Simulation summary

| compound | space group | system | theory | remark | result |
|---|---|---|---|---|---|
| trigonal SnSeTe | P3m1, trigonal | - | DFT (PBEsol) | - | density of electronic states g(E) within roughly 0.2 eV on either side of the Fermi level 0.507 states/eV per atom; average electron speed at the Fermi level 7.163 10⁵ m/s |
| intermetallic FeCoNi | - | (001) slab, about 12 Å thick (on the ordered crystal's own axes), with Mo for the outermost Fe | DFT (PBE) | - | density of electronic states g(E) within roughly 0.2 eV on either side of the Fermi level 1.153 states/eV per atom; degree of spin polarisation around EF -35.32 %; highest spin magnetic moment among all atomic sites 2.778 μ_B |
| trigonal intermetallic V2Mn(0001) | P-3m1, trigonal | 7.8 Å film | DFT (PBE) | doubtful | density of electronic states g(E) within roughly 0.2 eV on either side of the Fermi level 1.065 states/eV per atom |
| trigonal HfSTe | P3m1, trigonal | two-dimensional structure, 1 layer | PBE+D3(BJ) | - | density of electronic states g(E) within roughly 0.2 eV on either side of the Fermi level 0.222 states/eV per atom |
| tetragonal intermetallic Ta2Ga3(100) | P4/m, tetragonal | 22.1 Å film | DFT (PBEsol) | - | density of electronic states g(E) within roughly 0.2 eV on either side of the Fermi level 0.482 states/eV per atom |
| magnesium manganese germanide (MgMnGe) | - | (001) slab, about 13 Å thick, with Cd for the outermost Mg | DFT (PBEsol) | doubtful | density of electronic states g(E) within roughly 0.2 eV on either side of the Fermi level 0.532 states/eV per atom; degree of spin polarisation around EF -33.37 % |
| L12 FePd3 | Pm-3m | (111) surface, 9.0 Å film | DFT (PBE) | - | density of electronic states g(E) within roughly 0.2 eV on either side of the Fermi level 0.886 states/eV per atom; degree of spin polarisation around EF -52.20 %; highest spin magnetic moment among all atomic sites 3.304 μ_B |
| hexagonal intermetallic RuIr(11-20) | P-6m2, hexagonal | 5.4 Å film | DFT (PBEsol) | - | density of electronic states g(E) within roughly 0.2 eV on either side of the Fermi level 1.591 states/eV per atom |